When NbMoTi4Si2C8 [Pm, #6] is calculated with DFT-r2SCAN, the E_f is -0.15 eV per atom.
When LaFCl2 [R3m, #160] is calculated with rev-vdW-DF2, the conduction-band effective mass is 2.12 mₑ.
When manganese(III) sulfide [R-3c, #167] is calculated with PBEsol+SOC, the calculated VBM–CBM gap is 0.00 eV.
We ran GFN1-xTB (tight binding) on 3C-silicon carbide (-1% biaxial strain in the (111) plane) and found that its conduction-band effective mass is 0.42 mₑ. When unstrained SiC (zincblende, F-43m) is measured, the electron mass is 0.31 m_e.
When CaRuPtSi2 [I-4m2, #119] is calculated with DFT-PBEsol, the mean atomic volume is 16.6 Å^3/atom.
When C13H9BrN2O2Te [P21/c, #14] is calculated with optPBE-vdW, the conduction-band effective mass is 3.33 mₑ.
When Ba2Ca2AsBiS [I4mm, #107] is calculated with SOGGA, the mean atomic volume is 32.9 Å^3/atom.
We ran DFT-PBEsol on SnGe3Se4 [Pmmm, #47] and found that its mean atomic volume is 22.7 Å^3/atom.
When V2CAs2 [R-3m, #166] (+1.5% biaxial strain in the (0001) plane) is calculated with r2SCAN+D3(BJ) (remark: doubtful: the average over energy may be far from the value at the Fermi level itself, and can even change the other way), the density of states N(E) averaged over approximately E_F ± 0.2 eV is 0.601 states/eV per atom.
We ran DFT-PBEsol on CsCdP3O6 [R3, #146] and found that its lowest zone-center optical phonon frequency (negative if imaginary) is 64.55 cm-1, its ε_∞ (isotropic average) is 3.462, its long-wavelength refractive index n_∞ averaged over polarisation directions is 1.861 and its Δn (n_e − n_o) is -0.009.
When MoV3O8 [P2/m, #10] is calculated with HSE03, the max. atomic spin moment m_s is 1.321 μB.
When Li3MgV2Pd18 [I4mm, #107] is calculated with DFT-PBEsol, the E_f is -0.29 eV per atom.